First-principles data

PtCu3 (Pm-3m), Li substituting for Cu, 1 in 24 | LDA (remark: doubtful: it includes the strain energy of another functional's geometry) | ΔE<sub>sub</sub>: -0.59 eV
trigonal CaO<sub>3</sub>Zn<sub>2</sub> (P3m1), Fe<sub>Zn</sub> (site 2 of 2), 1 in 8 | PBEsol | ΔE<sub>sub</sub>: 1.37 eV
tetragonal perovskite KNbO<sub>3</sub>, Ge<sub>Nb</sub>, 1 in 8 | PBEsol (remark: doubtful) | ΔE<sub>sub</sub>: 6.09 eV
D03 Fe<sub>3</sub>Ge, Sn<sub>Fe</sub> (next to 4 Fe and 4 Ge), 1 in 24 | MACE-MPA-0 (machine-learned potential) | ΔE<sub>sub</sub>: 2.42 eV
SnSi2 (P2/m), Al substituting for Si (site 2 of 4), 1 in 16 | PET-OMat-S (machine-learned potential) | ΔE<sub>sub</sub>: -0.30 eV
CuAu-ordered CuInS<sub>2</sub> (P-4m2), P<sub>S</sub>, 1 in 16 | PBEsol | ΔE<sub>sub</sub>: 1.17 eV
tetragonal ordered GaP<sub>0.2</sub>Sb<sub>0.8</sub> (I-4), Ge<sub>Ga</sub> (next to 4 Sb), 1 in 20 | PBEsol+D3(BJ) (remark: doubtful: it includes the strain energy of another functional's geometry) | ΔE<sub>sub</sub>: 0.86 eV
orthorhombic ordered In<sub>0.5</sub>Ga<sub>0.5</sub>As<sub>0.375</sub>Sb<sub>0.625</sub> (Pmm2), Se<sub>As</sub> (site 3 of 3), 1 in 6 | PBEsol (remark: doubtful) | ΔE<sub>sub</sub>: -0.17 eV
trigonal Ge<sub>3</sub>SeTe<sub>2</sub> (P3m1), S<sub>Se</sub>, 1 in 4 | r2SCAN | ΔE<sub>sub</sub>: 0.10 eV
orthorhombic ordered Sr<sub>0.5</sub>Ca<sub>0.5</sub>Al<sub>2</sub>O<sub>4</sub> (Imm2), F<sub>O</sub> (site 1 of 3), 1 in 24 | r²SCAN+D3(BJ) | ΔE<sub>sub</sub>: 2.67 eV
tetragonal O<sub>5</sub>SiSr<sub>3</sub> (P4/ncc), Ge<sub>O</sub> (4-fold site), 1 in 20 | vdW-DF-cx (remark: doubtful: it includes the strain energy of another functional's geometry) | ΔE<sub>sub</sub>: 8.57 eV
tetragonal CdNa<sub>2</sub>S<sub>4</sub>Sn (I-4), Sr<sub>Na</sub> (site 2 of 2), 1 in 8 | LDA (remark: doubtful: it includes the strain energy of another functional's geometry) | ΔE<sub>sub</sub>: -1.00 eV
Y5Co2Pt (Fmmm), Fe substituting for Co, 1 in 8 | MACE-MPA-0 (machine-learned potential) | ΔE<sub>sub</sub>: 0.55 eV
TiGaAl (I41/amd), Nb substituting for Ti, 1 in 8 | r2SCAN | ΔE<sub>sub</sub>: 0.31 eV
orthorhombic ordered Hg<sub>0.5</sub>Zn<sub>0.5</sub>S (Pna2<sub>1</sub>), Cl<sub>S</sub> (site 1 of 2), 1 in 16 | HSE06 (remark: doubtful: it includes the strain energy of another functional's geometry) | ΔE<sub>sub</sub>: 0.76 eV
B1 PbTe, Sn<sub>Te</sub>, 1 in 16 | PET-OMat-S (machine-learned potential) | ΔE<sub>sub</sub>: 1.90 eV
monoclinic As<sub>3</sub>Ga<sub>2</sub>In<sub>5</sub>P<sub>4</sub> (Cm), Si<sub>P</sub> (site 3 of 4), 1 in 12 | mBEEF (remark: doubtful: it includes the strain energy of another functional's geometry) | ΔE<sub>sub</sub>: 1.90 eV
rutile GeO<sub>2</sub> (P4<sub>2</sub>/mnm), Rh<sub>Ge</sub>, 1 in 16 | HSE06 | ΔE<sub>sub</sub>: 2.96 eV
tetragonal B<sub>2</sub>FeW<sub>2</sub> (P4/mbm), Al<sub>B</sub>, 1 in 12 | TM (remark: doubtful: it includes the strain energy of another functional's geometry) | ΔE<sub>sub</sub>: 3.17 eV
monoclinic Ag<sub>2</sub>Ba<sub>2</sub>Se<sub>5</sub>Th (C2/m), Rb<sub>Ba</sub>, 1 in 6 | PBEsol (remark: doubtful) | ΔE<sub>sub</sub>: 2.68 eV
monoclinic Ag<sub>7</sub>Cu<sub>2</sub>In<sub>3</sub> (Pm), Sn<sub>In</sub> (12-fold site), 1 in 9 | PBEsol | ΔE<sub>sub</sub>: 0.10 eV
1T-NbS<sub>2</sub> (P-3m1), N<sub>S</sub>, 1 in 18 | OFR2 (remark: doubtful: it includes the strain energy of another functional's geometry) | ΔE<sub>sub</sub>: 0.61 eV
tetragonal Ag<sub>5</sub>Pd<sub>4</sub> (I4/mmm), Cd<sub>Ag</sub> (next to 6 Ag and 6 Pd), 1 in 15 | LDA (remark: doubtful: it includes the strain energy of another functional's geometry) | ΔE<sub>sub</sub>: -0.81 eV
trigonal FeO<sub>6</sub>RuSr (P312), Mn<sub>Fe</sub>, 1 in 6 | PBEsol (remark: doubtful) | ΔE<sub>sub</sub>: -0.70 eV